## polar Pca2₁ orthorhombic HfO₂, -3% biaxially strained (101) film, homogeneous polarization reversal, O ions traversing the metal planes, Pbcm path
r2SCAN+rVV10 results
transition-state cell volume normalised by the number of cation sites: 31.42 Å³
calculated band gap Eg (at the transition state): 4.99 eV

## Sc/Ta co-doped tetragonal ZrO₂ (P42/nmc) with 3.12% Sc and 3.12% Ta on the cation sites, fully relaxed Zr₃₀ScTaO₆₄ supercell, one special quasi-random structure
r2SCAN+rVV10 results
volume per cation: 33.50 Å³

## monoclinic (P21/c) HfO2 with Gd on 6.25% of the cation sites and compensating vacancies on 1.56% of the O sites, clamped to the polar phase's (001) plane at +3% biaxial strain, in its own lowest orientation, one quasi-random Hf30Gd2O63 cell
r2SCAN+rVV10 results
volume per cation: 35.36 Å³
mean in-plane stress (tensile positive): 3.8 GPa

## wurtzite GaN with 33.3% Y on the cation sublattice, (0001) growth plane, 0% biaxial strain, disorder represented by a single quasi-random Ga₃₂Y₁₆N₄₈ supercell
r2SCAN+rVV10 results
volume per cation: 26.48 Å³
c-to-a ratio: 1.559
average internal parameter u: 0.3899
mean in-plane stress (tensile positive): 0.0 GPa

## P42/nmc-phase ZrO₂ whose cation sites are 6.25% Al and whose O sites are 1.56% vacant, the vacancies compensating the dopant, coherent with the (111) plane of the polar phase at -2% biaxial strain, in its own most stable orientation, one SQS supercell (Zr₃₀Al₂O₆₃)
r2SCAN+rVV10 results
volume per cation: 33.26 Å³
mean in-plane stress (tensile positive): -1.4 GPa

## AlN (wurtzite), Zn content 16.7% and Zr content 16.7% of cation sites, (0001) growth plane, +3% biaxial strain, disorder represented by a single quasi-random Al₃₂Zn₈Zr₈N₄₈ supercell
r2SCAN+rVV10 results
volume per cation: 23.39 Å³
c-to-a ratio: 1.480
average internal parameter u: 0.4013
mean in-plane stress (tensile positive): 9.2 GPa

## wurtzite-type GaN with Sc substituting 16.7% of the cations in c-axis-oriented columns, Ga₄₀Sc₈N₄₈ cell relaxed to zero stress, spatially uniform P reversal passing through the layered hexagonal configuration
r2SCAN+rVV10 results
transition-state cell volume normalised by the number of cation sites: 22.72 Å³
c/a ratio in the transition-state geometry: 1.361
calculated band gap Eg (at the transition state): 1.99 eV

## polar o-HfO₂ with 6.25% of the cations replaced by Ti, (111) growth plane, -2% biaxial strain, disorder represented by a single quasi-random Hf₃₀Ti₂O₆₄ supercell
r2SCAN+rVV10 results
volume per cation: 32.02 Å³
mean polar off-site displacement of the anion sublattice from fluorite: 0.302 Å
mean in-plane stress (tensile positive): -9.1 GPa